Q: What does DD-PBE0 on r²SCAN geometries give for an extra Al atom in amorphous silicon oxycarbide with 9% C and no H (charge +2, Fermi level at mid-gap, mean over cells' lowest sites) (remark: not checked against measurements; the glass is a bond-switching model; the glass settled further in some cells)?
A: The solution energy relative to an isolated Al atom is -1.79 eV.

Task: estimate the rev-vdW-DF2 result for splitting of Al(CH3)Cl2* into co-products AlCl2* and CH3* on the (110) face of molybdenum (remark: this method missed its lab check; no saddle, as the path falls straight to the products; a reactant or product has no intact minimum; further bonds break past the saddle).
Answer: apparent activation energy along the proposed path, relative to the reactant in the gas phase -1.90 eV

Task: estimate the r2SCAN meta-GGA result for SiGe (F-43m) with Ga on 3.7% of the Si sites (8.7×10²⁰ cm⁻³) (ordered alloy, periodic array of neutral dopants, at the undoped r2SCAN lattice, no spin-orbit coupling) (remark: not checked against measurements).
Answer: energy of the L-point electron valley measured from the conduction-band edge, without doping 0.421 eV and change with doping in the height of the L valley above the conduction band edge 0.000 eV

Q: What does PBEsol ΔSCF on HSE06 geometries give for a Si atom (bonded to 4 O at 1.60 to 1.63 Å; 2.5 Å into the amorphous SiO2 from the SiO2/HfO2 interface nearest the channel's upper face) in a stack of HfO2/SiO2 on s-Si0.5Ge0.5(001) (pseudomorphic to Si) (remark: atoms' shifts narrowly missed their lab check; one small model of the interface; the alloy is an ordered stand-in; the frozen core made Si's shifts 12% too large in test molecules; includes this model's interface dipole)?
A: The E_B − ⟨E_B⟩ for Si 2p (average taken inside the Si0.5Ge0.5) is 3.27 eV, the Si 2p XPS shift (initial-state part, referenced to the average peak position inside the Si0.5Ge0.5) is 1.11 eV and the final-state contribution to the Si 2p core-level shift relative to the mean line inside the Si0.5Ge0.5 is 2.16 eV.

Q: What does r²SCAN+rVV10 give for the reaction Ge2H6(g) → Ge2H5* + H* (dissociative adsorption) at two bonded surface atoms (bare Ge and bare Ge) on otherwise H-covered Ge(110) (1.36 nm² cell)?
A: The transition-state interatomic distance of the Ge–Ge bond made in the reaction is 3.04 Å, the transition-state interatomic distance of the H–Ge bond made in the reaction is 1.68 Å, the d(Ge–H) at the TS (bond cleaved) is 1.83 Å and the lower bound on the size of the imaginary frequency along the reaction coordinate at the TS is 269 1/cm.

Q: What does scalar-relativistic r²SCAN give for the isolated neutral F–Tc diatomic system (lowest-energy state found, μ > 0 for Tc(δ+) polarity)?
A: The electric dipole moment μ(r = 0.5 Å) is -2.33 D, the electric dipole moment μ(r = 0.6 Å) is -1.73 D, the electric dipole moment μ(r = 0.7 Å) is -2.42 D, the electric dipole moment μ(r = 0.8 Å) is -3.42 D, the electric dipole moment μ(r = 0.9 Å) is -3.97 D and the electric dipole moment μ(r = 1 Å) is -3.80 D.

Q: What does DFT (PBEsol) give for Mn solute at the Σ7(321)[-111] STGB of fcc Rh (solute coverage of one atom per 0.81 nm²) (remark: the same calculation in r2SCAN missed its lab check)?
A: The energy change on moving the solute from a substitutional site in bulk Rh to the most stable segregation site is 0.00 eV.

Q: What does r²SCAN on PBEsol geometries give for H atoms randomly occupying interstitial sites in Al2Cu (No. 140) (6.2 defects per 100 lattice sites)?
A: The approximate Cu share of the projected DOS at the Fermi level is 55 %, the approximate Al share of the projected DOS at the Fermi level is 45 % and the approximate H share of the projected DOS at the Fermi level is 1 %.

Q: What does HSE06 ΔSCF give for an O atom (bonded to 3 Hf at 1.97 to 2.09 Å; 3.8 Å from the defect's centre; 3.2 Å into the amorphous HfO2 from the interface) at an O vacancy (charge +1; spin moment 1 μB; 5.5 Å into the amorphous HfO2 from the interface) in a stack of amorphous SiO2 with an amorphous HfO2 overlayer (remark: atoms' shifts narrowly missed their lab check; one small model of the interface; the mean of any spin-split line)?
A: The O 1s CLS vs. the same atom with the defect absent is 0.27 eV.

Task: estimate the transition-state theory on rev-vdW-DF2//r²SCAN+rVV10 (no better than guessing on published processes) result for the initial uptake of RuO4 after the inhibitor C6H6 (100 Pa; a full layer wherever it stays) on Ru(0001) (bare) versus SiOCH, represented by methylated amorphous SiO2 with 2.8 Si–CH3 and 1.4 OH per nm² (under 10 Pa of precursor) (remark: this method missed its lab check on sticking probabilities; first steps on ideal surfaces, not a film's selectivity; one patch of a glass that a learned potential made; the slab may have a lower form; this approach missed its lab check on selectivity; uptake on Ru(0001) may be too high; uptake on SiOCH may be too low).
Answer: log10[uptake rate on Ru(0001) / uptake rate on SiOCH] at 150 °C 13.8

Q: What does LAK on r²SCAN geometries give for an H atom (neighbours Zn at 1.71 Å (which has 4 O), Ga at 1.80 Å (4 O); nearest O at 2.43 and 2.44 Å) at interstitial H (charge -1; as H on metal; nearest metals Zn at 1.7 Å, Ga at 1.8 Å, Zn at 2.7 Å, Ga at 2.9 Å and Zn at 3.0 Å) in amorphous InGaZnO4 (remark: such values missed their lab check, which had only other elements; a learned potential made the glass; usually not the lowest form at this charge; the sign means little, as η is near 1)?
A: The C_Q (e²qQ/h) of ²H is 0.038 MHz and the quadrupolar asymmetry parameter η_Q is 0.89.

Q: What does transition-state theory on RPBE//r²SCAN+rVV10 give for the etch step *NH2 + *NH → *N + NH3(g) (NH3 forming from NH2 and a neighbouring NH; once the site has reacted with 3 HCl) on bare GaN(10-10) slab (A_cell = 0.99 nm²) (remark: not checked against measurements; the initial surface may have a lower form; the products lie above the transition state)?
A: The base-10 logarithm of the rate constant k (s⁻¹) for crossing the activation barrier at 25 °C is -33.2, the base-10 logarithm of the rate constant k (s⁻¹) for crossing the activation barrier at 250 °C is -12.9 and the base-10 logarithm of the rate constant k (s⁻¹) for crossing the activation barrier at 600 °C is -2.1.

Q: What does DFT (PBEsol) give for Y-doped wurtzite AlN with Y on 33.3% of cation sites ((0001) thin film under +2% biaxial strain, one quasirandom Al32Y16N48 supercell) (remark: not checked against measurements)?
A: The longitudinal bulk acoustic wave velocity along the c axis, open circuit is 7.66 km/s.

Q: What does r2SCAN meta-GGA give for Sc-doped wurtzite AlN with Sc on 8.33% of cation sites ((0001) film, ε_xx = ε_yy = 0%, single SQS cell (Al44Sc4N48), single ferroelectric domain) (remark: not checked against measurements)?
A: The stiffness tensor element c11 is 377 GPa, the stiffness tensor element c12 is 141 GPa, the stiffness tensor element c13 is 115 GPa, the stiffness tensor element c33 is 331 GPa and the stiffness tensor element c44 is 116 GPa.

Q: What does transition-state theory on HSE06-D3(BJ)//r²SCAN+rVV10 give for the etch step (*N)2(*NH)Si(OCH3) + HF(g) + H2O(g) → (*N)2(*NH)SiF + CH3OH(g) + H2O(g) (HF replacing OCH3, with H2O as the proton's relay) on β-Si3N4(0001) with 6.0 NH2 and 6.0 NH per nm² (1.50 nm² cell) (remark: r2SCAN+rVV10 missed its lab check on barriers; a lower path may exist)?
A: The log10(k/s⁻¹) for barrier crossing from the adsorbed state at 25 °C is -20.0, the log10(k/s⁻¹) for barrier crossing from the adsorbed state at 250 °C is -6.4 and the log10(k/s⁻¹) for barrier crossing from the adsorbed state at 600 °C is 0.8.

Q: What does transition-state theory on r²SCAN on r²SCAN+rVV10 geometries give for one H2O molecule in a-TiO2 (remark: not checked against measurements; a learned potential made the glass; for the intact gas, which may also react with the glass; uncertain by an order of magnitude or more; a real film may be far more permeable; in some cells the gas reacts beyond the saddle, or a lower path may be missing, or the gas only turns or shifts at the saddle)?
A: The 5-cell median of log₁₀ permeability at 200 °C in the dilute limit, with permeability in mol·m/(m²·s·Pa) is -35.0 and the 5-cell median of log₁₀ permeability at 400 °C in the dilute limit, with permeability in mol·m/(m²·s·Pa) is -29.4.

Q: What does rev-vdW-DF2 give for In_Ru in RuSi(110) (CsCl type, Ru/Si termination, depth 4.2 Å) (remark: this method missed its lab check on pure metals)?
A: The reaction energy of In-for-Ru substitution by InH3 gas, with 3/2 H2(g) and solid Ru as by-products is 2.22 eV.

Q: What does r²SCAN-D4//ωB97X-D3(BJ) give for the gas-phase dissociative electron attachment e⁻ + Mo(NtBu)2Cl2 → Mo(NtBu)2Cl⁻ + Cl (remark: not checked against measurements)?
A: The 0 K thermochemical threshold energy is 2.88 eV.

Q: What does DFT (PBEsol) give for wurtzite GaN with Lu on 16.7% of the cation sites ((0001) film at +3% biaxial strain, one quasi-random Ga40Lu8N48 cell, uniform polarization reversal through the layered hexagonal structure) (remark: not checked against measurements)?
A: The polarisation switching barrier is 296.3 meV per formula unit, the energy of the polarization-reversed state with respect to the starting state, for a fixed dopant arrangement is 0.1 meV per formula unit and the P_s along c (ΔP/2) is 110.0 μC/cm2.

Task: estimate the r²SCAN+rVV10 result for polar Pca2₁ Hf0.5Zr0.5O2 containing Sc on 6.25% of cation sites together with compensating O-site vacancies on 1.56% of O sites ((001) thin film under -3% biaxial strain, one quasirandom Hf15Zr15Sc2O63 supercell).
Answer: volume/cation 32.18 Å^3, average anion off-centering along the polar direction, relative to the fluorite sites 0.291 Å and half the trace of the in-plane stress tensor (tensile positive) -15.3 GPa

Q: What does PBE0-D3(BJ) give for the gas-phase reaction AlH2(OMe) → AlH3 + HCHO (remark: not checked against measurements)?
A: The ΔH_298K for the reaction is 229.4 kJ mol⁻¹ and the entropy of reaction, ΔS_rxn (T = 298 K, P = 1 bar) is 131 J/(mol K).

Q: What does ωB97X-D3(BJ) give for gaseous ReO2H (name: hydridodioxorhenium) (remark: a ground state's spin is unsure)?
A: The net atomic charge of rhenium in the Hirshfeld scheme is 0.69 e, the Hirshfeld atomic charge of each O is -0.31 e, the net atomic charge of hydrogen in the Hirshfeld scheme is -0.07 e, the Hirshfeld spin population on the Re atom is 1.83, the integrated spin density on each O atom (Hirshfeld partitioning) is 0.07 and the Hirshfeld spin population on the H atom is 0.02.

Q: What does ωB97M-V//PBE0-D3(BJ) give for the gas-phase reaction VO(NEt2)3 → VO(NEt2)2 + NEt2 (remark: not checked against measurements)?
A: The bond strength as the dissociation enthalpy at T = 298 K is 267.4 kJ mol⁻¹, the Gibbs free energy change of the reaction at 298 K and 1 bar is 202 kJ mol⁻¹, the Gibbs free energy change of the reaction at 500 K and 1 bar is 157 kJ mol⁻¹ and the Gibbs free energy change of the reaction at 700 K and 1 bar is 113 kJ mol⁻¹.

Task: estimate the r2SCAN meta-GGA result for the O atom (of those within 4 Å) whose 1s level changes most at an O vacancy holding two H (charge 0) in non-crystalline In–Ga–Zn oxide with [In]:[Ga]:[Zn] = 4:1:1 (remark: such values missed their lab check; a learned potential made the glass; some sites include a lasting rearrangement of the glass).
Answer: ¹⁷O C_Q magnitude (mean of 4 sites) 3.78 MHz, smallest magnitude of C_Q = e²qQ/h for ¹⁷O among 4 sites 2.72 MHz, upper end of the range of ¹⁷O C_Q magnitudes across 4 sites 4.49 MHz and 1σ width of the distribution of oxygen-17 quadrupolar coupling (C_Q) magnitudes over 4 sites 0.82 MHz

Task: estimate the r²SCAN + Kubo-Greenwood on PBEsol geometries result for atomic site-swapping disorder in NbAl3 (No. 139) (Al3Ti-type structure, Bragg-Williams order parameter 0.89, 1 for perfect order and 0 for a random alloy, static atoms, direction-averaged) (remark: not checked against measurements; the true value may be far higher, owing to localization; the host has few or slow carriers, so it may be off severalfold).
Answer: ρ_res 366 μΩ-cm

Task: estimate the r²SCAN+rVV10 with spin–orbit coupling result for substitutional Br on the Se site in freestanding 1T-ZrSe2 monolayer (remark: a shallow level, mostly set by the cell's size; depends on the cell's size; such values missed their lab check).
Answer: donor level (+1/0) above E_v 0.52 eV, donor level (+1/0) below E_c 0.17 eV and ε(+1/0) − E_vac -5.31 eV

Task: estimate the LDA on r²SCAN+rVV10 geometries result for an m-HfO2 (010) slab in vacuum (P21/c, 6 cation layers) (each surface carrying 2 added HF per 26 Å²) (remark: not checked against measurements).
Answer: surface energy per unit area (mean of both faces, relative to the crystal and free HF at 0 K) -1.1 J m-2, formation energy relative to monoclinic P21/c bulk and gas-phase HF at 0 K -309.9 meV per cation and total-energy change on adsorption per HF added to the pristine slab (negative if stabilizing) -2.355 eV

Task: estimate the DFT (PBEsol) result for the band of the rock of SiH3 bonded to C (the higher in wavenumber of 2 such; 2 modes per cell) at the reacting site after the step SiH4(g) → SiH3* + H* (at the two atoms of one dimer (bare Si and bare C)) on adsorbate-free Si(001)-(2x1) (2.4 nm² per periodic cell) (remark: the product may have lower forms).
Answer: harmonic vibrational frequency (intensity-weighted average) 683 1/cm

Task: estimate the rev-vdW-DF2 result for gaseous Zn2(S2CNEt2)2(Et)2 in the saturated vapor over solid Zn2(S2CNEt2)2(Et)2 (molecular crystal, space group P21/c, Z = 2 in the primitive cell) (remark: this method missed its lab check on differences between like compounds; melting and decomposition are ignored; this method overstates metal-organics' vapor pressures, on average over tenfold; this functional's sublimation energies depend on the pseudopotentials).
Answer: molar fraction at a saturation vapour pressure of 1 Torr 2.3e-05

Task: estimate the r2SCAN meta-GGA result for the Li_i defect in AlLi (No. 227) (remark: this method missed its lab check on diffusion in compounds).
Answer: activation barrier for hopping 0.14 eV

Task: estimate the r²SCAN+rVV10//rev-vdW-DF2 result for solid Sn(C14H22N2) (molecular crystal, space group Cmcm, 2 formula units per primitive cell) (remark: the same calculation in rev-vdW-DF2 missed its lab check on differences between like compounds; melting and decomposition are ignored).
Answer: base-10 logarithm of the vapor pressure in Pa at 25 °C -4.6, base-10 logarithm of the vapor pressure in Pa at 100 °C -0.6, base-10 logarithm of the vapor pressure in Pa at 150 °C 1.3, base-10 logarithm of the vapor pressure in Pa at 200 °C 2.8 and T_sub at a vapor pressure of 1 Torr 450 K

Task: estimate the DFT (PBEsol) result for wurtzite Al0.67Sc0.33N with B on 8.33% of the cation sites ((0001) film at +2% biaxial strain, one quasi-random Al28Sc16B4N48 cell) (remark: the same calculation in r2SCAN+rVV10 missed its lab check).
Answer: high-frequency relative permittivity ε_∞ perpendicular to c 5.63 and high-frequency relative permittivity ε_∞ along c 6.03